Computed values

LAK on r²SCAN geometries predicts that an O atom (bonded to 3 In and 1 Zn; to 2 In and 1 Zn without the defect; 3.01 Å from the defect) at an O vacancy holding two H (charge 0; as two H on metals; the missing O was bonded to 1 In, 1 Ga and 1 Zn; nearest metals Zn at 2.6 Å, In at 2.6 Å, Ga at 2.7 Å, Zn at 2.9 Å and Zn at 3.2 Å) in low-density amorphous InGaZnO4 (5.53 g/cm³) (remark: such values missed their lab check; a learned potential made the glass) has a quadrupole coupling C_Q of ¹⁷O of -3.02 MHz.
HSE06 on r²SCAN geometries predicts that an O atom (bonded to 1 In, 1 Ga and 2 Zn; to 1 In, 1 Ga and 1 Zn without the defect; 2.50 Å from the defect) at an O vacancy holding two H (charge 0; as two H on metals; the missing O was bonded to 1 In, 1 Ga and 1 Zn; nearest metals Zn at 1.5 Å, Ga at 2.0 Å, In at 2.2 Å, Ga at 2.8 Å and Zn at 3.7 Å) in amorphous 2:1:1 indium-gallium-zinc oxide (remark: such values missed their lab check; a learned potential made the glass) has a quadrupole coupling C_Q of ¹⁷O of -3.04 MHz.
LAK on r²SCAN geometries predicts that an O atom (bonded to 1 In, 1 Ga and 1 Zn; 2.62 Å from the defect) at an O vacancy holding one H (charge -1; as H on metal; the missing O was bonded to 2 In, 1 Ga and 1 Zn; nearest metals Ga at 2.0 Å, In at 2.2 Å, In at 2.2 Å, Zn at 2.3 Å and In at 3.4 Å) in amorphous In-Ga-Zn oxide (In:Ga:Zn = 5:1:3) (remark: such values missed their lab check; a learned potential made the glass; it may ionize in a larger cell; metals trap two of the electrons, and in HSE06 such forms are almost never as stable as charge +1) has a quadrupole coupling C_Q of ¹⁷O of 4.77 MHz.
r2SCAN meta-GGA gives an O atom (bonded to 2 In and 2 Ga at 1.93 to 2.22 Å) in amorphous In-Ga oxide (In:Ga = 1:5) (defect-free, quenched sample 2) (remark: such values missed their lab check; a learned potential made the glass) a quadrupole coupling C_Q of ¹⁷O of 3.78 MHz and a field-gradient asymmetry η of 0.59.
r2SCAN meta-GGA gives an O atom (bonded to 2 In and 2 Zn at 2.04 to 2.28 Å) in amorphous 5:1:6 indium-gallium-zinc oxide (undefected host, quenched structure no. 3) (remark: such values missed their lab check; a learned potential made the glass) a quadrupole coupling C_Q of ¹⁷O of -2.08 MHz and a field-gradient asymmetry η of 0.87.
HSE06 on r²SCAN geometries predicts that an O atom (bonded to 1 In, 2 Ga and 1 Zn at 1.89 to 2.56 Å) in amorphous 3:2:1 indium-gallium-zinc oxide (undefected host, quenched structure no. 1) (remark: such values missed their lab check; a learned potential made the glass) has a quadrupole coupling C_Q of ¹⁷O of 4.63 MHz.
r2SCAN meta-GGA predicts that an O atom (bonded to 3 Zn; 3.75 Å from the defect) at an O vacancy holding one H (charge +1; as H on metal; the missing O was bonded to 1 In, 1 Ga and 2 Zn; nearest metals Ga at 1.9 Å, Zn at 2.0 Å, In at 2.5 Å, Zn at 2.6 Å and Zn at 3.3 Å) in amorphous 1:1:4 indium-gallium-zinc oxide (remark: such values missed their lab check; a learned potential made the glass) has a quadrupole coupling C_Q of ¹⁷O of -3.61 MHz and a field-gradient asymmetry η of 0.69.
r2SCAN meta-GGA gives an O atom (bonded to 3 In and 1 Zn at 2.08 to 2.21 Å) in amorphous 4:2:3 indium-gallium-zinc oxide (undefected host, quenched structure no. 4) (remark: such values missed their lab check; a learned potential made the glass) a quadrupole coupling C_Q of ¹⁷O of 2.00 MHz and a field-gradient asymmetry η of 0.30.
HSE06 on r²SCAN geometries gives an O atom (bonded to 1 Ga and 2 Zn; 3.56 Å from the defect) at interstitial H (charge +1; as a hydroxyl; nearest metals Zn at 2.6 Å, In at 2.6 Å, In at 2.8 Å, Zn at 2.8 Å and Ga at 3.0 Å) in amorphous 1:1:2 indium-gallium-zinc oxide (remark: such values missed their lab check; a learned potential made the glass) a quadrupole coupling C_Q of ¹⁷O of 4.72 MHz.
r2SCAN meta-GGA predicts that an O atom (bonded to 2 Ga and 1 Zn; 2.83 Å from the defect) at an O vacancy holding one H (charge +1; as H on metal; the missing O was bonded to 1 In and 2 Ga; nearest metals Ga at 1.9 Å, In at 2.5 Å, Ga at 2.9 Å, Ga at 2.9 Å and Ga at 3.3 Å) in amorphous In-Ga-Zn oxide (In:Ga:Zn = 1:4:1) (remark: such values missed their lab check; a learned potential made the glass; the sign means little, as η is near 1) has a quadrupole coupling C_Q of ¹⁷O of 4.88 MHz and a field-gradient asymmetry η of 0.99.
LAK on r²SCAN geometries predicts that an O atom (bonded to 1 Ga and 3 Zn; 3.42 Å from the defect) at an O vacancy holding one H (charge +1; as H on metal; the missing O was bonded to 2 Ga and 1 Zn; nearest metals Ga at 1.7 Å, Zn at 1.8 Å, Ga at 3.0 Å, Zn at 3.5 Å and Zn at 3.5 Å) in amorphous Ga-Zn mixed oxide with a molar Ga-to-Zn ratio of 1:5 (remark: such values missed their lab check; a learned potential made the glass; includes a lasting rearrangement of the glass) has a quadrupole coupling C_Q of ¹⁷O of 2.58 MHz.
r2SCAN meta-GGA gives an O atom (bonded to 3 In; 3.95 Å from the defect) at interstitial H (charge -1; as a hydroxyl; nearest metals In at 2.6 Å, Ga at 2.7 Å, In at 2.7 Å, In at 2.7 Å and In at 2.8 Å) in amorphous 10:1:1 indium-gallium-zinc oxide (remark: such values missed their lab check; a learned potential made the glass; it may ionize in a larger cell; metals trap two of the electrons, and in HSE06 such forms are almost never as stable as charge +1) a quadrupole coupling C_Q of ¹⁷O of 5.80 MHz and a field-gradient asymmetry η of 0.45.